ordered ZrAuAl0.5Ga0.5 (P-4m2, #115)
functional: r2SCAN+D3(BJ)-ATM
energy of mixing from ZrAuGa and ZrAuAl in the F-43m structure: -0.392 meV/atom